Computed values

compound, symmetry, theory, mass density [g/cm^3], energy relative to the most stable decomposition products [meV per atom]
FeRbO3, "Pnma, #62", r2SCAN+U, 3.63, 232